Computed values

* gas-phase reaction Y(NiPr2)3 → YH(NiPr2)2 + iPrN=CMe2: ωB97M(2)//PBE0-D3(BJ) (remark: not checked against measurements) reaction enthalpy change, ΔH$_{rxn}$ (298 K) 180.5 kJ/mol
* the gas-phase reaction GeCl3(OMe) → GeHCl3 + HCHO: PBE0-D3(BJ) (remark: not checked against measurements) reaction enthalpy change, ΔH$_{rxn}$ (298 K) 127.5 kJ/mol, reaction entropy ΔS$_r$ (298 K, 1 bar) 149 J/(mol K)
* gas-phase reaction CdMe2 + H2O → CdMe(OH) + CH4: ωB97M(2)//PBE0-D3(BJ) (remark: not checked against measurements) reaction enthalpy change, ΔH$_{rxn}$ (298 K) -45.4 kJ/mol
* gas-phase reaction Hf(N(CH3)2)3Cp + C6H5OH → Hf(OC6H5)(N(CH3)2)2Cp + HN(CH3)2, second reactant: a molecular model of a phenolic hydroxyl; surface modeled: an oxidised carbon mask, or a resist: ωB97M-V//ωB97X-D3(BJ) (remark: not checked against measurements) enthalpy change from reactants to products at 298 K -84.1 kJ/mol, reaction Gibbs energy Δ$_r$G at 100 °C and 1 bar -80.7 kJ/mol, reaction Gibbs energy Δ$_r$G at 200 °C and 1 bar -79.0 kJ/mol, reaction Gibbs energy Δ$_r$G at 300 °C and 1 bar -77.0 kJ/mol, reaction Gibbs energy Δ$_r$G at 400 °C and 1 bar -74.9 kJ/mol
* the gas-phase reaction Se(NEtMe)2 → Se(NHMe)(NEtMe) + C2H4: ωB97M-V//PBE0-D3(BJ) (remark: not checked against measurements) reaction enthalpy change, ΔH$_{rxn}$ (298 K) 80.7 kJ/mol, ΔG$_r$ at 298 K and 1 bar 31 kJ/mol, ΔG$_r$ at 500 K and 1 bar -5 kJ/mol, ΔG$_r$ at 700 K and 1 bar -39 kJ/mol
* gas-phase reaction La(iPrCp)3 + HF → La(iPrCp)2F + iPrCpH: PBE0-D3(BJ) (remark: not checked against measurements) reaction enthalpy change, ΔH$_{rxn}$ (298 K) -11.2 kJ/mol, reaction entropy ΔS$_r$ (298 K, 1 bar) 71 J/(mol K)
* insertion reaction MoO$_2$Cl$_2$ + SiH$_2$ → MoO$_2$(SiH$_2$Cl)Cl in the gas phase: r2SCAN-D4//ωB97X-D3(BJ) (remark: the same calculation in ωB97M-V missed its lab check on transition metals' reaction enthalpies; a species has a lower, rearranged form) enthalpy change from reactants to products at 298 K -211.9 kJ/mol
* the gas-phase reaction Y(NHtBu)3 → Y(NH2)(NHtBu)2 + Me2C=CH2: PBE0-D3(BJ) (remark: not checked against measurements) reaction enthalpy change, ΔH$_{rxn}$ (298 K) 70.9 kJ/mol, reaction entropy ΔS$_r$ (298 K, 1 bar) 205 J/(mol K)